DFT results

HgGe₂ZnTe₄ (space group C2/m) by DFT-PBEsol -> Debye temperature from elastic constants 193.8 K
AlBiSe (space group P21/m), -1.2% uniaxial strain along [010] by DFT (LDA) -> volume 28.3 Å^3/atom
TaV₅Se₄ (space group Cmmm) by r²SCAN+rVV10 -> E_form -0.59 eV/atom
B2 TiCo (space group Pm3̄m), biaxially strained by +3% in the (110) plane by DFT (LDA) -> N(E) within ~0.2 eV of E_F 1.340 states/eV per atom, average electron speed at the Fermi level 3.141 10⁵ m/s, maximum atom-resolved spin moment 0.000 Bohr magnetons
TiSi₂C₃ (space group I4̄m2), under uniaxial strain of +1.5% in the [001] direction, other dimensions fixed by MACE-MPA-0+D3(BJ) (machine-learned potential) -> energy relative to the unstrained structure 1.864 meV per atom, uniaxial normal stress (compression negative) 3.556 GPa
SrB2SiS6 (space group P1), on the lattice of BaB2SiS6 by G0W0+BSE -> refractive index at 589 nm including excitonic effects 2.432
Sr₆AlFeO₂ (space group Fm3̄m), -1% uniaxial strain parallel to [111] by optB88-vdW+U -> net magnetic moment μ 0.19 μB/atom
ScInAl₂N₄ (space group C2/m), +2% equibiaxial strain in (001), other strain components zero by TPSSh -> calculated energy gap 2.69 eV
Pb₆CdSTe₆ (space group R3m), biaxially strained by -1.5% in the (0001) plane by hybrid DFT (HSE06) (remark: without LO-TO splitting) -> highest phonon wavenumber at q = 0 (without LO–TO splitting) 196 cm⁻¹
RbKBaSrCl₆ (space group R3) by LAK -> calculated energy gap 5.64 eV
AlHfBi (space group P4/nmm), in the MgHfBi lattice by DFT (LDA) -> N(E) within ~0.2 eV of E_F 0.413 states/eV per atom
Nb₃Co₄Cu (space group I4/mmm) by DFT (r2SCAN) (remark: without LO-TO splitting) -> highest phonon wavenumber at q = 0 (without LO–TO splitting) 276 cm⁻¹